DFT results

Crystal & Symmetry & Functional & RPA mass density [g/cm³] & expt. \\
\hline
Rh & - & derived from the RPA on the volume (on r2SCAN's orbitals) & 12.37 & density 12450 kg/m³ (300 K) \\
Bi2Al4O9 (bismuth aluminum oxide) & Pbam & derived from the RPA on the volume (on r2SCAN's orbitals) & 6.171 & density 6220 kg/m³ \\
Al4SnO8 & C2/m & derived from the RPA on the volume (on r2SCAN's orbitals) & 4.272 & - \\
CrB-type YSi & Cmcm & derived from the RPA on the volume (on r2SCAN's orbitals) & 4.54 & density 4.515 g/cm³ (X-ray) \\
RbH3P2O6 & P-1 & derived from the RPA on the volume (on r2SCAN's orbitals) & 2.614 & - \\
HfCuGe (hafnium copper germanide) & I4/mmm & derived from the RPA on the volume (on r2SCAN's orbitals) & 11.04 & - \\
forsterite (Mg2SiO4) & Pnma & derived from the RPA on the volume (on r2SCAN's orbitals) & 3.235 & density 3.22 g/cm³ (olivine) \\
TlSe-type TlInS2 & I4/mcm & derived from the RPA on the volume (on r2SCAN's orbitals) & 6.30 & - \\
HfCuSi2 (hafnium copper silicide) & P4/nmm & derived from the RPA on the volume (on r2SCAN's orbitals) & 8.21 & - \\